Within harmonic transition-state theory on r2SCAN+rVV10//rev-vdW-DF2, SiBr3N(CH3)2(ads) → N(CH3)2(ads) + SiBr3(ads) on HfSi(210) (Si termination, cell axes b < c < a) (remark: the same calculation in rev-vdW-DF2 missed its lab check on barriers; the path may rise further; a lower path, on which other bonds change too, may exist; only an estimate, as no saddle converged) is found to have a log10 of the forward rate constant in s⁻¹ (200 °C) of 6.3, a log10 of the forward rate constant in s⁻¹ (300 °C) of 7.1, a log10 of the forward rate constant in s⁻¹ (400 °C) of 7.7, a log10 of the backward rate constant in s⁻¹ (300 °C, per site at unit coverages) of -5.5 and a log10 of the reaction probability per collision from the gas (300 °C) of -1.1.

Within harmonic transition-state theory on RPBE//rev-vdW-DF2, the reaction Ti(CH3)* → Ti(CH2)* + H* on Si/Ti-terminated C54-TiSi2(131) (axes a < b < c) is found to have a log10 of the forward rate constant in s⁻¹ (200 °C) of 1.9, a log10 of the forward rate constant in s⁻¹ (300 °C) of 3.7, a log10 of the forward rate constant in s⁻¹ (400 °C) of 5.0 and a log10 of the backward rate constant in s⁻¹ (300 °C, per site at unit coverages) of 10.3.